First-principles data

formula, system, method, remark, most stable defect charge state at the valence-band edge of 4H-SiC [e], q at E_F = E_CBM (4H-SiC) [e]
near-interface H-decorated P_Si defect in the polar-face SiO2/4H-SiC stack, "5.8 Å deep in 4H-SiC, interface 1, Si-face (0001) 4H-SiC/SiO2", HSE06 hybrid DFT, one site in one model; shallow levels aren't counted; the passivant doesn't stay bonded at the defect, 2, 0.00